Calculated properties

When LuBi₁₆Mg₇O₄₈ (Fmmm) is calculated with r2SCANh, the theoretical E_g is 0.00 eV. We ran r2SCAN0 on Ba11Sr4CaO16 (I4/mmm) and found that its theoretical E_g is 4.40 eV.